Computed values

Task: estimate the r2SCAN meta-GGA result for In4SiP (space group P-3m1).
Answer: E_form -0.02 eV/atom